DFT results

When the gas-phase reaction WCp2H2 + HF → WCp2HF + H2 is calculated with CCSD(T)//PBE0-D3(BJ), the heat of reaction at 298 K (ΔH, negative if exothermic) is -9.2 kJ mol⁻¹.